DFT results

1. Ta2MgO6(0 0 1) slab [P4_2/mnm, no. 136], 9.3 Å thick film: HSE06@PBE VBM depth below vacuum 8.90 eV
2. YScO3 [P21/m], (010) surface, 3.7 Å film: PBEsol VBM depth below vacuum 5.33 eV
3. brucite (MgH2O2), 2D sheet, 3L: PBE+D3(BJ) VBM depth below vacuum 4.46 eV
4. GaAl4P3As2 [Imm2], (100) surface, 7.9 Å film: PBEsol VBM depth below vacuum 5.55 eV
5. chalcopyrite MgSiAs2(1 1 0) slab, 6.3 Å thick film: revPBE+D3(BJ) VBM depth below vacuum 4.80 eV
6. Cd5SSe4(11-20) slab [R3m, no. 160], 4.3 Å thick film: RPBE VBM depth below vacuum 5.77 eV
7. Sn2Si3C2Ge3(0 1 0) slab [Cm, no. 8], 3.8 Å thick film: LDA VBM depth below vacuum 4.92 eV
8. WMo3S8 [Cm], sheet, 2 layers: PBE (remark: doubtful) VBM depth below vacuum 5.43 eV